DFT results

amorphous HfO2 with 6.7 OH per 100 Å² of surface, reaction Hf(NO3)4 → Hf(NO3)3* + NO3* at a full inhibitor layer of acetic acid (bound by AcOH + OH* → C2H3O2* + H2O; 6.7 per nm²), less one molecule per cell,, 1.19 nm² supercell, gas pressure 10 Pa / transition-state theory on optB88-vdW//r²SCAN+rVV10 (remark: not checked against measurements; an unconfirmed saddle; one patch of a glass that a learned potential made; the product can fall back, so it assumes a further step that takes 1 s; with estimated vibrations) / log10 of net reaction events per site per second at 150 °C, disregarding competing reactions -12.8 / log10 of net reaction events per site per second at 250 °C, disregarding competing reactions -11.9 / log10 of net reaction events per site per second at 350 °C, disregarding competing reactions -12.5
bare TiN(100) slab, reaction C6H18NSi2* → CH3* + C5H15NSi2* at a full inhibitor layer of hexamethyldisilazane (bound by SiMe3(NHSiMe3) → Si2C6H18N* + ½ H2; 1.7 per nm²), cell footprint 1.78 nm² / rev-vdW-DF2//r²SCAN+rVV10 (remark: r2SCAN+rVV10 missed its lab check on layers' densities and losses; an unconfirmed saddle; the saddle may be that of another motion) / energy barrier 1.56 eV